optB88-vdW predicts that Zr3S4Te2 (P3m1) has an electronic density of states near the Fermi level (within about 0.2 eV) of 0.256 states/eV per atom.

HSE06 gives Fe2 Rh1 (Fd-3m, #227) an electronic density of states near the Fermi level (within about 0.2 eV) of 0.515 states/eV per atom, a spin polarization P close to the Fermi level of -60.15 % and a maximum local spin moment of 3.199 Bohr magnetons.